Computed values

S_Se point defect in suspended monolayer GaSe | r²SCAN+rVV10 | most stable charge with Fermi level in mid gap 0.00 e
Al2O3-on-Al0.25Ga0.75N heterostructure with (0001) substrate orientation, Ga atom (bonded to 1 H at 1.54 Å and 3 N at 1.97 to 1.98 Å; 0.9 Å into the Al0.25Ga0.75N from the interface at the Ga face (0001) of Al0.25Ga0.75N) in a stack | r²SCAN ΔSCF on HSE06 geometries (remark: atoms' shifts narrowly missed their lab check; one small model of the interface; the glass has partly ordered) | core-level Ga 2p binding-energy shift (relative to the mean line inside the Al0.25Ga0.75N) -0.19 eV
C at the coincidence interface of Cu(111) with β-Si3N4(0001), one solute atom per 0.50 nm², matched at 9:1 surface cells, rotated by 0°, Si3N4 strained by -0.3% and -0.3% | PBEsol (remark: the same calculation in r2SCAN missed its lab check; an idealized interface, with no sites tried inside the Si3N4; the conductor would break within itself first; the fracture surfaces are metastable; includes a transfer of charge that parted faces wouldn't have) | Rice-Wang change in the work of separation per solute atom (negative if embrittling) (solute on the Si3N4 fracture surface) -0.22 eV
tetragonal barium titanate (space group P4mm), tetragonal perovskite structure, in tension along [100], other stresses relaxed | r2SCAN (remark: in r2SCAN the structure is unstable, or nearly so, even before it's strained) | transverse strain (along [010], at 30% tensile strain) -4.4 % | transverse strain (along [010], at 32.5% tensile strain) -4.7 %